DFT results

clean Cu(100), reaction Ru(tmm)(CO)3 → Ru(tmm)(CO)2* + CO* (Ru(tmm)(CO)3 = tricarbonyl(trimethylenemethane)ruthenium), 1.01 nm² periodic slab model by r2SCAN+rVV10 => Ru–C separation at the saddle point for the bond that breaks 2.69 Å, TS imaginary frequency (lower bound) 146 cm-1, zero-point correction to the TS energy referenced to the separated reactants -0.13 eV
clean Ru(10-10), reaction Ru(EtCp)2 → Ru(EtCp)* + EtCp* (Ru(EtCp)2 = bis(ethylcyclopentadienyl)ruthenium), 0.92 nm² periodic slab model by r2SCAN+rVV10 (remark: crowded by its periodic images; r2SCAN+rVV10's magnetism here may be an artefact; the saddle may be that of another motion) => Ru-C interatomic distance at the TS geometry (min. of 5 bonds broken in the reaction) 3.24 Å, longest of the 5 scissile Ru–C bond lengths in the TS geometry 5.44 Å, TS imaginary frequency (lower bound) 35 cm-1
clean (100)-oriented TiN surface, reaction RuCpEt(CO)2 → Ru(C5H5)(CO)2* + Et* (RuCpEt(CO)2 = dicarbonyl(cyclopentadienyl)(ethyl)ruthenium), 1.16 nm² periodic slab model by r2SCAN+rVV10 (remark: a structure isn't fully relaxed) => Ru–C separation at the saddle point for the bond that breaks 2.69 Å, TS imaginary frequency (lower bound) 460 cm-1, zero-point correction to the TS energy referenced to the separated reactants -0.11 eV
clean Co(0001), reaction RuCpEt(CO)2 → Ru(C5H5)(CO)2* + Et* (RuCpEt(CO)2 = dicarbonyl(cyclopentadienyl)(ethyl)ruthenium), 0.84 nm² periodic slab model by r2SCAN+rVV10 (remark: a structure isn't fully relaxed) => Ru–C separation at the saddle point for the bond that breaks 2.60 Å, TS imaginary frequency (lower bound) 361 cm-1